* clean Co(0001) surface, inhibitor layer of butanal (bound by butanal → C4H7O* + ½ H2), 0.7 molecules per nm² in a 1.47 nm² surface cell: r2SCAN+rVV10 projected vdW area of the molecules per unit surface area, overlaps counted once 0.19, widest opening diameter 8.9 Å, mean vertical distance from the surface to the molecules' topmost atoms 5.3 Å
* bare TiN(100), reaction [C4H4N]* + Ru(tmm)(CO)3 → [C4H4N]Ru(tmm)(CO)2* + CO (Ru(tmm)(CO)3 = tricarbonyl(trimethylenemethane)ruthenium) at a full inhibitor layer of pyrrole (bound by pyrrole → C4H4N* + ½ H2; 3.9 per nm²), 1.78 nm² cell, gas at 10 Pa: transition-state theory on optB88-vdW//r2SCAN+rVV10 (remark: not checked against measurements; a higher saddle may lie on the way; from a constrained structure, not a true saddle; with estimated vibrations) Arrhenius activation energy of the reaction from the adsorbed state at 250 °C 2.57 eV, log10(k/s⁻¹) from the adsorbed state at 250 °C -11.7, log10 of the reaction probability at 250 °C -20.3
* a-Si3N4 surface bearing 4.3 NH2 groups and 4.3 NH groups per nm², reaction N-H* + MoOF4 → N-MoOF3* + HF, 1.16 nm² surface unit cell: r2SCAN+rVV10 (remark: this method missed its lab check on barriers; its edge-sharing tetrahedra may be unusually reactive; one patch of a glass that a learned potential made; the slab has a lower form) TS energy relative to separated reactants -0.67 eV
* bixbyite In2O3 (Ia-3), vanadium (V, which isn't a vacancy) on In's site, on the In site with 6 O neighbours at a mean 2.19 Å, net spin 1 μB at charge +1 and 2 μB at charge 0: DFT (r2SCAN) (remark: one charge would lose its carrier to a band; the host also self-traps holes; such energies were too low in their lab check) vertical photoluminescence energy for hole capture at charge 0 1.04 eV
* the gas-phase ion-pair formation e⁻ + ZrH2F2 → ZrH2F⁺ + F⁻ + e⁻: PBE0-D3(BJ)//ωB97X-D3(BJ) (remark: not checked against measurements) thermodynamic threshold (T = 0 K) 11.09 eV
* InGaZnO4 in a low-density amorphous state at 5.53 g/cm³, 11 O atoms (those within 4 Å of the defect) at an O vacancy holding one H (charge +1; as H on metal; the missing O was bonded to 3 In and 1 Ga; nearest metals Ga at 1.9 Å, In at 2.2 Å, In at 2.4 Å, In at 2.6 Å and Zn at 3.3 Å): DFT (r2SCAN) (remark: not checked against measurements; a learned potential made the glass; includes a lasting rearrangement of the glass; without the cell's charged background, about 0.2 eV higher per unit of positive charge) average defect-induced change in the initial-state O 1s binding energy of the same atoms 0.05 eV
* the reaction HBr* → Br* + H* on Mo(110) precovered with 3.6 Br per nm², 1.12 nm² cell: harmonic transition-state theory on RPBE//rev-vdW-DF2 (remark: the saddle is mainly another motion than the bond's breaking) log10 kb (s⁻¹ per site, unit coverages) at 300 °C -6.3
* bare RuAl(110), O atom (bonded to H and O) of intact adsorbed H2O2, coverage 1.00 per nm²: r2SCAN on r2SCAN+rVV10 geometries (remark: at best metastable, as a reacted form is lower) ground-state partial charge on O from Bader analysis -0.61 e, atoms-in-molecules (AIM) charge on O with the core vacancy present and its charge counted -0.54 e, screening electrons gained by the adsorbate with the core hole (Bader count, which overstates charge transfer) 0.86
* tetragonal HfAl3 (I4/mmm), Hf vacancy defect, Strukturbericht D0_22: DFT (PBEsol) (remark: the same calculation in r2SCAN missed its lab check on diffusion in compounds) migration barrier in the basal plane 2.75 eV, activation energy for diffusion in the basal plane (formation + migration), stoichiometric crystal at 300 °C 4.71 eV
* thermal ALD of NiSi2 on Si-terminated NiSi2(111) from NiCp2, then SiHCl3, then H2, doses: 10 Pa for 2 s then 100 Pa for 10 s then 100 Pa for 10 s, with 5 s purges: a mean-field microkinetic model on rev-vdW-DF2 (worse than guessing on published processes) (remark: this model missed its lab check; growth from the precursor alone may be false; the model has no sink for the precursor's carbon, so any that stays limits growth; saturation is unsure, as dense layers rebuild the surface; no growth of NiSi2, with solid SiC favoured; that may be false, as this functional puts deposition too far uphill; not yet steady) net GPC (Ni, 200 °C) 0.021 atoms/nm², net GPC (Si, 200 °C) 0.00 atoms/nm²
* antipolar Pbca ZrO2 (100) slab in vacuum (12 cation layers), bare slab, Miller indices for a 10.1 × 5.3 × 5.1 Å cell: r2SCAN+rVV10 (remark: the same calculation in HSE06 missed its lab check; the k-mesh can miss a band edge) mean bulk-based ionization potential (IP) of the top and bottom surfaces 7.71 eV
* CHF3 on H-terminated Si0.5Ge0.5(100)-(2×1), with one H per dimer atom, molecular adsorbate, areal density 0.82 nm⁻²: ωB97M-V//r2SCAN+rVV10 (remark: not checked against measurements; one random arrangement of the alloy) E_slab+ads − E_slab − E_ads,free -0.23 eV
* cubic gold (Fm-3m), Rh_Au at the (111) CTB: RPBE on r2SCAN geometries (remark: not checked against measurements) segregation energy at the site closest to the fault plane (negative = bound) 0.054 eV, segregation energy at the lowest-energy site near the fault (negative = bound) 0.034 eV
* Hf(HCl)(NH2)Cl2 on Hf/N-terminated HfN(100): rev-vdW-DF2 (remark: this method missed its lab check; the program warned about an electronic state) E_f (vs. Hf(s), HCl(g), NH3(g), H2(g)) -6.24 eV
* InN(0001) surface with spectator H adatoms away from the reaction site, reaction Al(CH3)3(g) + NH2* → NH(Al(CH3)2)* + CH4(g) (exchange with a surface group; the two bonds swap partners) at a surface In atom, H adatoms at 0.75 per surface atom, one of them on an adjacent In, 1.30 nm² cell: r2SCAN+rVV10 (remark: not checked against measurements; other bonds change too; the surface rearranged as it relaxed) reaction barrier referenced to the starting point of the path 1.73 eV, transition state energy with respect to the isolated reactants -0.25 eV, reverse barrier height with respect to the products in their adsorbed state 1.17 eV
* the reaction CH2C(CH2)N* → CH2C(CH)N* + H* on Al-terminated θ-CuAl2(001): rev-vdW-DF2 (remark: the surface itself rearranges) length of the breaking C-H bond in the transition state 1.77 Å, magnitude of the imaginary frequency at the transition state in the rigid-slab approximation 497 cm-1, net adsorbate charge at the transition state from Bader analysis -2.93 e, ZPE correction to Ea,fwd -0.21 eV
* the gas-phase dissociation CHI⁺ → CH + I⁺: ωB97M-V//ωB97X-D3(BJ) (remark: not checked against measurements) 0 K dissociation energy 4.30 eV
* rutile germanium dioxide (P42/mnm), C in an interstitial position, in the lowest-energy configuration along its migration path: DFT (r2SCAN) (remark: not checked against measurements) V_rel (q = +4, EF = VBM) 16.2 Å3, V_rel (q = +4, EF = CBM) 49.2 Å3
* bare W(100), one impact of a neutral 25 eV He atom, incident along the normal, on a line that passes 1.87 Å from W at the top and 1.94 Å from W at the top, slab at 0 K, depths below the host's highest atom, negative above it: r2SCAN molecular dynamics (remark: one trajectory, not a mean) Ek(slab) after 0.4 fs 0.00 eV, Ek(slab) after 2.3 fs 0.00 eV, Ek(slab) after 4.1 fs 0.00 eV, Ek(slab) after 6.1 fs 0.00 eV, Ek(slab) after 8 fs 0.00 eV, Ek(slab) after 10.2 fs 0.03 eV
* α-cristobalite SiO2(101) with 4.9 ≡Si-OH per nm² (one OH per surface Si bearing it), etch step (*O)3SiF + H2O(g) → (*O)2SiF(OH) + *OH (H2O breaking the Si-O back bond), surface unit cell of 1.63 nm²: rev-vdW-DF2//r2SCAN+rVV10 (remark: not checked against measurements) adsorption energy of the reactant in the initial state, negative when bound -0.64 eV, energy change from the separated reactants to the product 0.55 eV, reaction energy ΔE = E(product) − E(separated reactants), most favorable site found -0.11 eV
* a-In-Zn-O (cation ratio In:Zn = 1:5), O atom (bonded to 1 In and 3 Zn; 3.03 Å from the defect) at interstitial H (charge -1; as a hydroxyl; nearest metals In at 2.3 Å, Zn at 2.4 Å, Zn at 2.5 Å, Zn at 2.5 Å and Zn at 2.6 Å): DFT (r2SCAN) (remark: not checked against measurements; a learned potential made the glass; metals trap two of the electrons, and in HSE06 such forms are almost never as stable as charge +1; without the cell's charged background, about 0.2 eV higher per unit of positive charge; with the core hole its sign may differ) O 1s binding energy shift in the initial-state approximation, relative to the O mean in the pristine film 0.40 eV, change in the atom's initial-state O 1s binding energy on introducing the defect 0.15 eV
* orthorhombic In2PtCa (Cmcm), r²SCAN meta-GGA geometry, axes labelled b, c, a from longest to shortest: r2SCAN + Boltzmann transport with a constant relaxation time (remark: this method missed its lab check on Hall coefficients for a constant mean free path) 295 K ordinary Hall coeff. (low field, B along a, − for electrons, + for holes) -0.005 ×10⁻¹⁰ m³/C, ordinary low-field Hall coefficient RH for B ∥ b at 295 K (negative for electrons) 2.20 ×10⁻¹⁰ m³/C, ordinary weak-field Hall coefficient at 295 K with the field along the c axis (negative for electron-like carriers) -0.029 ×10⁻¹⁰ m³/C, orientation-averaged normal Hall coefficient at 295 K (low field, negative for n-type conduction) 0.723 ×10⁻¹⁰ m³/C
* a-Ga-Zn-O (cation ratio Ga:Zn = 2:1), Zn atom (neighbours O at 1.89, 1.92, 2.13 and 2.14 Å; H at 1.93 Å; nearest metal Ga at 2.88 Å; 1.93 Å from the defect) at interstitial H (charge 0; as H on metal; nearest metals Zn at 1.8 Å, Zn at 1.9 Å, Zn at 2.8 Å, Zn at 3.1 Å and Ga at 3.3 Å): HSE06 on r2SCAN geometries (remark: a learned potential made the glass; the isotropic part lacks core polarization; this form is never the stable one in HSE06) ⁶⁷Zn Fermi contact coupling constant -42.5 MHz, principal ⁶⁷Zn hyperfine coupling constant of smallest magnitude -36.3 MHz, ⁶⁷Zn hyperfine coupling Ayy (intermediate-magnitude principal value) -41.6 MHz, zinc-67 principal hyperfine parameter A of largest magnitude -49.7 MHz
* bare Cu(111) surface, ordered monolayer of the thiol C18H38S (R-SH → RS* + ½ H2, R = octadecyl), areal density 5.21 nm⁻², 2-molecule supercell: rev-vdW-DF2 (remark: not checked against measurements; without the metal adatoms that real thiolates bind) SAM formation energy per molecule vs the unfunctionalized surface and gas-phase precursor (negative if exothermic) -2.57 eV, area-normalized reaction energy with respect to the uncoated substrate and the vapor (negative values favorable) -13.4 eV/nm²
* gaseous RhMeCl2⁻, doublet, anion of: dichloro(methyl)rhodium: ωB97X-D3(BJ) Rh partial atomic charge (Hirshfeld) 0.14 e, Hirshfeld (stockholder) charge of the coordinated methyl group -0.24 e, net charge on each Cl atom from Hirshfeld population analysis -0.45 e, Hirshfeld spin population on the Rh atom 0.92, Hirshfeld spin population on the methyl ligand -0.04, per-atom Cl Hirshfeld spin population 0.06
* Hf0.5Zr0.5O2 (polar orthorhombic, Pca2_1) co-doped with Y on 6.25% and Ti on 3.12% of cation sites, with charge-compensating vacancies on 1.56% of the O sublattice, cell relaxed to zero stress, single Zr15Hf14Y2TiO63 SQS, all units switched together through Pbcm, oxygen penetrating the cation planes: r2SCAN+rVV10 saddle-point volume per cation site 33.18 Å3, calculated band gap (at the transition state) 3.27 eV
* cubic AlIr (Pm-3m), manganese on an iridium site at an antiphase domain boundary lying on (110), 1/2[1-11] translation, with the structure then moved off ideal parallel to the fault plane: DFT (r2SCAN) (remark: not checked against measurements; the reference site may not be converged; a structure wasn't relaxed in its final electronic state; the guest's magnetic state differs between sites) segregation energy at the site closest to the fault plane (negative = bound) -0.139 eV
* elementary step Nb(CH3)3Cl2* + * → Nb(CH2)(CH3)2Cl2* + H* on NbSi2(10-12) with Si termination: harmonic transition-state theory on RPBE//rev-vdW-DF2 (remark: the barrier may be too low, as DFT didn't follow the whole path) reactive sticking coefficient at 300 °C (log10) -16.3
* Mo(cyclo[CCHCHCHCHCH]) adsorbed on Mo/Si-terminated tetragonal MoSi2(110): r2SCAN+rVV10//rev-vdW-DF2 (remark: the same calculation in rev-vdW-DF2 missed its lab check) formation energy, ΔE_form, using solid Mo, CH4 gas and H2 gas as references 7.38 eV
* an adlayer of dmpd on Ru(10-11), 1.59 nm² cell, dmpd: 2,4-dimethylpentadienyl: optB88-vdW//rev-vdW-DF2 (remark: not checked against measurements) integral formation energy per adsorbate at 0.6 nm⁻², CH4(g)/H2(g) references 3.84 eV, integral formation energy per adsorbate at 1.3 nm⁻², CH4(g)/H2(g) references 3.91 eV, integral formation energy per adsorbate at 1.9 nm⁻², CH4(g)/H2(g) references 4.09 eV, integral formation energy per adsorbate at 2.5 nm⁻², CH4(g)/H2(g) references 4.32 eV
* a-TiO2 slab with 4.1 surface OH per nm², reaction O-H* + Ru(EtCp)2 → O-Ru(EtCp)* + EtCpH (Ru(EtCp)2 = bis(ethylcyclopentadienyl)ruthenium) at a full inhibitor layer of 3-hexyne (bound by hexyne + H* → C6H11*; 2.7 per nm²), less one molecule per cell,, in-plane cell area 1.46 nm², pressure of the gas 10 Pa: transition-state theory on HSE06-D3(BJ)//r2SCAN+rVV10 (remark: not checked against measurements; an unconfirmed saddle; one patch of a glass that a learned potential made; with estimated vibrations) Arrhenius activation energy of the reaction from the adsorbed state at 250 °C 2.49 eV, log10(k/s⁻¹) from the adsorbed state at 250 °C -11.3, log kb (base 10, backward reaction, s⁻¹) at 250 °C 1.6, log10 of the reaction probability at 250 °C -19.3
* C2H2* dissociation to CHC* + H* on the Al3Sc(111) surface exposing both Al and Sc: harmonic transition-state theory on RPBE//rev-vdW-DF2 log10 of the forward rate constant in s⁻¹ at 200 °C -1.3, log10 of the forward rate constant in s⁻¹ at 300 °C 1.3, log10 of the forward rate constant in s⁻¹ at 400 °C 3.1, log10 kb (s⁻¹ per site, unit coverages) at 300 °C 5.4, reactive sticking coefficient at 300 °C (log10) -0.9